DFT results

| Formula | Symmetry | Theory | Mean atomic volume [Å^3/atom] |
|---|---|---|---|
| eta-Hf3N2 | R-3m | r²SCAN+rVV10 | 13.8 |